LaY(AsO$_{4}$)$_{2}$ [No. 82] (absolute temperature 600 K) was studied in r2SCAN, where its lattice thermal conductivity κ$_{L}$ equals 3.2 W m⁻¹ K⁻¹, its k$_{L}$ (no isotope scattering) equals 3.2 W m⁻¹ K⁻¹, its lattice thermal conductivity at a crystallite size of 100 nm equals 2.7 W m⁻¹ K⁻¹, its lattice contribution to the thermal diffusivity equals 1.1 mm²/s, its C$_{V}$ equals 3.02 MJ/(m³ K) and its heat-capacity-weighted anharmonic linewidth-to-frequency ratio in percent equals 2.8.
Within r2SCAN+U, CaNi$_{2}$Fe(PO$_{4}$)$_{3}$ [No. 74] is found to have an average on-site IFC (Ca) of 60 N/m, an average on-site IFC (Ni) of 209 N/m, an average on-site IFC (Fe) of 291 N/m, an average on-site IFC (P) of 982 N/m and an average on-site IFC (O) of 342 N/m.